Calculated properties

Calculations on intermetallic SrZn13 (space group Fm-3c, cubic) with r2SCAN yield an interband ε2 (0.5 eV) of 42, an interband ε2 (0.75 eV) of 46, an interband ε2 (1 eV) of 56, an interband ε2 (1.25 eV) of 69, an interband ε2 (1.5 eV) of 52 and an interband ε2 (2 eV) of 43.
Calculations on SrTbCuS3 (space group Cmcm) with r2SCAN yield a nearest neighbours (Cu–S) of 2.32 Å, a nearest neighbours (Tb–S) of 2.75 Å and a nearest neighbours (Sr–S) of 2.99 Å.
Calculations on K2Cu3CoF12 (space group P-1) with r2SCAN+U yield an electron mass (at 3° from b) of 0.99 m_e, an electron mass (at 24° from the normal to the ab plane) of 23 m_e and an electron mass (at 10° from the normal to the bc plane) of 46 m_e.
With r2SCAN+rVV10, we obtain for Rb3VTe2Se2 (space group Fmm2, orthorhombic) a nearest neighbours (V–Se) of 2.25 Å, a nearest neighbours (V–Te) of 2.54 Å and a nearest neighbours (Rb–Se) of 3.37 Å.